bare Cu(111), surface Cu atom (bonded to 9 Cu, and to 2 O and Ru of the adsorbate; 0.2 Å below the adsorbate-free surface's top heavy atom) beside the adsorbed product of the step RuO4 → RuO3* + O*, coverage 1.14 per nm² by r2SCAN ΔSCF on r2SCAN+rVV10 geometries (remark: its lab check passed, but had no case like this; the product may have lower forms) => Cu 2p3/2 binding energy (referenced to the Fermi level, calibrated to one measured line) 932.63 eV, Cu 2p3/2 binding energy shift relative to the substrate peak -0.17 eV, initial-state contribution to the Cu 2p3/2 core-level shift relative to the substrate peak -0.23 eV, Cu 2p3/2 XPS shift due to final-state effects, measured from the substrate's own peak 0.06 eV